DFT results

Within rev-vdW-DF2//r²SCAN+rVV10, the reaction MoO2Br2 → MoO2Br* + Br* at a full inhibitor layer of butanethiol (bound by BuSH → C4H9S* + ½ H2; 6.1 per nm²) on clean (110) facet of W (1.48 nm² supercell) (remark: not checked against measurements; the inhibitors move aside, over an unknown barrier; the top may be a constrained point on the way into the layer) is found to have a transition-state energy (relative to the separated reactants) of 2.38 eV and a shift of the transition-state energy by the inhibitor (inhibited less uninhibited surface, each at its best site) of 7.41 eV.
Within transition-state theory on optB88-vdW//r²SCAN+rVV10, the reaction O-[C3H9Si]* + AlH3(NMe3) → O-AlH2(NMe3)* + [C3H9Si]H (AlH3(NMe3) = trihydrido(trimethylamine)aluminium) at a full inhibitor layer of (dimethylamino)trimethylsilane (bound by SiMe3(NMe2) + H* → SiC3H9* + C2H7N; 0.7 per nm²) on methylated amorphous SiO2 with 2.8 × 10¹⁴ Si-CH3/cm² and 1.4 × 10¹⁴ OH/cm² (SiOCH model) (lateral cell area 1.45 nm², under 10 Pa of gas) (remark: not checked against measurements; an unconfirmed saddle; one patch of a glass that a learned potential made; the slab may have a lower form; with estimated vibrations) is found to have a log10 of the rate constant of the reaction from the adsorbed state in s⁻¹ (250 °C) of 1.9.
The reaction Mo(CO)6 → Mo(CO)5* + CO* at a full inhibitor layer of butylamine (bound by BuNH2 → C4H10N* + ½ H2; 5.6 per nm²) on bare TiN(100) surface (1.78 nm² supercell) was studied in rev-vdW-DF2//r²SCAN+rVV10 (remark: not checked against measurements; from a constrained structure, not a true saddle), where its transition-state energy (relative to the separated reactants) equals 4.08 eV and its shift of the transition-state energy by the inhibitor (inhibited less uninhibited surface, each at its best site) equals 4.65 eV.
Within r²SCAN+rVV10, MoCl5 adsorbed on hydroxylated monoclinic HfO2(-111) slab with a terminal OH density of 2.3 nm⁻² and a bridging OH density of 2.3 nm⁻² (1.31 nm² supercell) (remark: includes a rearrangement of the surface) is found to have a shortest distance from the molecule's Mo to the surface's O of 1.80 Å, a shortest distance from the molecule's Cl to the surface's Hf of 2.57 Å, a shortest distance from the molecule's Cl to the surface's H of 2.39 Å, an elongation of the molecule's most stretched Mo-Cl bond on adsorption of 17 % and a net Bader charge of the adsorbed molecule of -0.45 e.
Bis(cyclopentadienyl)cobalt adsorbed on a full inhibitor layer of (dimethylamino)trimethylsilane (bound by SiMe3(NMe2) → SiC5H14N* + ½ H2; 1.9 per nm²), less one molecule per cell, on clean (0001) facet of Ru (1.57 nm² supercell) was studied in optB88-vdW//r²SCAN+rVV10 (remark: not checked against measurements), where its molecular adsorption energy (negative if bound) equals -1.36 eV.
AlCl3 adsorbed on a full inhibitor layer of (dimethylamino)trimethylsilane (bound by SiMe3(NMe2) → SiC5H14N* + ½ H2; 2.0 per nm²), less one molecule per cell, on bare Mo(110) (1.54 nm² cell) was studied in transition-state theory on rev-vdW-DF2//r²SCAN+rVV10 (remark: not checked against measurements; with estimated vibrations), where its Arrhenius activation energy of molecular desorption (250 °C) equals 2.79 eV, its log10 of the rate constant of molecular desorption in s⁻¹ (150 °C) equals -16.3, its log10 of the rate constant of molecular desorption in s⁻¹ (250 °C) equals -9.9 and its log10 of the rate constant of molecular desorption in s⁻¹ (350 °C) equals -5.7.
Within ωB97M-V//r²SCAN+rVV10, H2 adsorbed on a full inhibitor layer of butylphosphonic acid (bound by BuPO3H2 + H* → PC4H10O3* + H2; 5.1 per nm²) on 2×1-reconstructed Si(100) with both atoms of each dimer terminated by one H apiece (1.18 nm² supercell) (remark: r2SCAN+rVV10 missed its lab check on layers' densities and losses) is found to have a molecular adsorption energy (negative if bound) of -0.07 eV.
Within transition-state theory on optB88-vdW//r²SCAN+rVV10, the reaction RuCpEt(CO)2 → Ru(C5H5)Et(CO)* + CO* (RuCpEt(CO)2 = dicarbonyl(cyclopentadienyl)(ethyl)ruthenium) at a full inhibitor layer of butanethiol (bound by BuSH → C4H9S* + ½ H2; 6.1 per nm²), less one molecule per cell, on clean (111) facet of Cu (lateral cell area 1.48 nm², under 10 Pa of gas) (remark: not checked against measurements; with estimated vibrations) is found to have a Arrhenius activation energy of the reaction from the adsorbed state (250 °C) of 3.03 eV, a log10 of the rate constant of the reaction from the adsorbed state in s⁻¹ (250 °C) of -17.0, a log10 of the reverse rate constant in s⁻¹ (250 °C) of 10.3 and a log10 of the forward rate per site in s⁻¹, ignoring the reverse reaction (250 °C) of -24.8.